formula & symmetry & case & method & remark & result \\
\hline
Ag3AuCd2O8 & P-1 & - & MACE-MPA-0 (machine-learned potential) & - & ΔHf -0.48 eV atom⁻¹ \\
HfS₄Se₄Sn₃ & No. 1 & - & HSE06+D3(BJ) & - & computed largest energy gap near the Fermi level 1.046 eV; computed occupied-unoccupied gap 1.046 eV \\
ordered CoNiSi₁.₅Ge₂.₅ & No. 8 & - & BEEF-vdW & - & electronic density of states near the Fermi level (within about 0.4 eV) 0.297 states/eV per atom \\
GeIn₅S₄ & No. 87 & - & AM05 & doubtful: it includes the strain energy of another functional's geometry & ΔHf -0.40 eV atom⁻¹ \\
ordered Sc₀.₄In₀.₂Al₀.₄N & No. 107 & Zr_{Sc} (site 2 of 2), sublattice concentration 1/10 & DFT-PBEsol & doubtful & total spin moment ms of the cell 0.329 Bohr magnetons; maximum local spin moment 0.051 Bohr magnetons \\
O₉Te₄ & No. 148 & I_{Te} (6-fold site), sublattice concentration 1/8 & CAM-B3LYP & doubtful & computed largest energy gap near the Fermi level 3.443 eV \\
LaSeCl & Pnma & - & DFT (LDA) & doubtful: it includes the strain energy of another functional's geometry & ΔHf -2.36 eV atom⁻¹ \\
Al₄As₆Ga₃P & No. 8 & - & PBE0 & - & computed largest energy gap near the Fermi level 2.751 eV; computed occupied-unoccupied gap 2.751 eV \\